A Ga atom (bonded to 4 O; 3.57 Å from the defect) at interstitial H (charge -1; as H on metal; nearest metals Ga at 1.6 Å, Ga at 2.1 Å, Ga at 3.0 Å, Ga at 3.1 Å and Zn at 3.3 Å) in amorphous Ga-Zn-O with Ga:Zn = 5:1 was studied in r²SCAN (remark: such values missed their lab check; a learned potential made the glass; usually not the lowest form at this charge; includes a lasting rearrangement of the glass), where its NQCC C_Q for Ga-71 equals 15.3 MHz and its asymmetry parameter η of the electric field gradient tensor equals 0.69.
Within PBEsol on r2SCAN geometries, a vacancy of Ta in amorphous Ru50Ta50 (mean over sites) (remark: not checked against measurements; a learned potential made the glass; only 2 sites gave a value; sites were chosen for an easy hop of the host's atom) is found to have a formation energy under Ta-rich conditions (μ_Ta set to bulk Ta) of 3.07 eV.